Computed values

clean TiN(100), reaction MoO2Br2 → MoO2Br* + Br* at a full inhibitor layer of butanethiol (bound by BuSH → C4H9S* + ½ H2; 5.6 per nm²), surface cell area 1.78 nm², p = 10 Pa by transition-state theory on rev-vdW-DF2//r²SCAN+rVV10 (remark: not checked against measurements; from a constrained structure, not a true saddle; other bonds change too; the inhibitors move aside, over an unknown barrier; the product can fall back, so it assumes a further step that takes 1 s; the reference layer relaxed to a lower form; the top may be a constrained point on the way into the layer; with estimated vibrations) -> log10 of the net turnover frequency in s⁻¹ at 250 °C, neglecting competing reactions -14.2, log10 of the net turnover frequency in s⁻¹ at 400 °C, neglecting competing reactions -11.2, log10 of the net turnover frequency in s⁻¹ at 550 °C, neglecting competing reactions -10.4